Crystal	Symmetry	Case	Functional	Remark	Result
MoCSi	No. 107	+1% biaxial strain in the (001) plane	DFT-LDA	-	average DOS within approximately ±0.2 eV of the Fermi level 0.717 states/eV per atom; average Fermi velocity 4.388 10⁵ m/s
Cs2NiO2	No. 139	-1.6% biaxial strain in the (001) plane	DFT (PBEsol)	-	volume per atom 24.9 Å³ per atom
Pb6Ge5Sn	P3m1	-	MS2	-	computed VBM–CBM gap 0.00 eV
LuSnPBr	No. 160	+1.5% uniaxial strain along [0001]	r2SCAN meta-GGA	-	computed VBM–CBM gap 0.00 eV
ordered Hf0.25Zr0.75Se2	No. 25	-	DFT (PBEsol)	-	volume per atom 23.2 Å³ per atom
V2SeS	P-6m2	-	PET-OMat-S (machine-learned potential)	-	lowest zone-centre optic mode frequency (negative when imaginary) 194.9 cm^-1
Mo2Ti3N5	No. 139	-	MACE-MPA-0 (machine-learned potential)	-	G_VRH 96.40 GPa; VRH-averaged elastic modulus E 260.8 GPa; C11 471.8 GPa; C12 321.5 GPa; C13 170.4 GPa; C33 424.5 GPa
SrSnS3	Pnma	-	PBE+D3(BJ)	-	reciprocal of the direction-averaged inverse hole effective mass 0.842 m₀
W2MoCrN4	No. 164	-3% uniaxial strain along [0001], other dimensions held	r2SCAN meta-GGA	doubtful: the average over energy may be far from the value at the Fermi level itself, and can even change the other way	average DOS within approximately ±0.2 eV of the Fermi level 0.418 states/eV per atom
AuGaBr4	No. 12	-	HSEsol	-	computed minimum direct energy gap 2.726 eV
ordered AlAs0.5Sb0.5	No. 160	-	PBE+D3(BJ)	-	reciprocal of the direction-averaged inverse hole effective mass 0.203 m₀; G_VRH 34.90 GPa; VRH-averaged elastic modulus E 87.83 GPa; C11 112.6 GPa; C12 36.56 GPa
NbMoN2	No. 44	-	DFT-LDA	-	average DOS within approximately ±0.2 eV of the Fermi level 0.368 states/eV per atom